First-principles data

- NiCu₃Ag₂ (P-3m1, trigonal): r2SCAN+rVV10 formation energy 0.17 eV/atom